BrCl5Cs2Ru (I4mm) / GGA-PBEsol / B_0 12 GPa
AgBa2P (R-3m) / GGA-PBEsol / B_0 24 GPa
ordered In0.25Ga0.5Al0.25Sb0.25P0.75 (Pm) / GFN1-xTB (tight binding) / B_0 69 GPa
CuFr5O2Te (P4/mmm) / GGA-PBEsol / B_0 20 GPa
Ag5Si (P-62m) / GGA-PBEsol / B_0 120 GPa
In2SSe2 (I41md) / GGA-PBEsol / B_0 18 GPa
Ta2V3Ni (R-3m) / PET-OMat-S (machine-learned potential) / B_0 186 GPa
Ni2PdPt (P4/mmm) / EAM (force field) / B_0 198 GPa
Mo2NbW (F-43m) / HSE / B_0 272 GPa
InNbTiZn (P4mm) / HSE / B_0 128 GPa
AlHf4Ni (I422) / r²SCAN / B_0 125 GPa
ordered Mo2BSn0.5Ge0.5 (P-6m2) / PET-MAD-S 1.6 (machine-learned potential) / B_0 185 GPa
SrLaSbS (R3m) / SevenNet-0 (machine-learned potential) / B_0 47 GPa
Ni3PtAl8 (Pm-3m) / HSE / B_0 125 GPa
Hg3MgS5SeZn2 (Cm) / PET-OMAD-S (machine-learned potential) / B_0 62 GPa
C2PSeTi4 (P-6m2) / MACE-MPA-0 (machine-learned potential) / B_0 175 GPa
InAlGa2Se6 (Cm) / MACE-MPA-0+D3(BJ) (machine-learned potential) / B_0 55 GPa
SrMgGa4 (P-6m2) / GGA-PBEsol / B_0 51 GPa
SrS3 (strontium trisulfide) (P-42_1m) / PET-OMAD-S (machine-learned potential) / B_0 45 GPa
GaMgTaZn (I-4m2) / MACE-MPA-0 (machine-learned potential) / B_0 111 GPa
Co2Ga2La (I4/mmm) / GGA-PBEsol / B_0 107 GPa
AlAs4Ga4N (P1) / GGA-PBEsol / B_0 84 GPa
Al2H2SSe (P1) / rVV10 / B_0 18 GPa
SeSr3Te2 (P-3m1) / r²SCAN / B_0 38 GPa
Ag2Cu2S4Ti (I-42m) / GGA-PBEsol / B_0 73 GPa
A15 Nb3Pt (Pm-3n) / GGA-PBEsol / B_0 225 GPa
AgIn4Ni (P4/mmm) / HSE / B_0 67 GPa
CdK2SiTe4 (I-42m) / GGA-PBEsol / B_0 20 GPa
AlSc4Zn3 (R-3m) / GGA-PBEsol / B_0 83 GPa
CuGa2AsS2 (I-4m2) / PBEsol+D3(BJ) / B_0 87 GPa
SnPAsO6 (P312) / HISS / B_0 156 GPa
Ta2VNi (P4/mmm) / MACE-MPA-0 (machine-learned potential) / B_0 184 GPa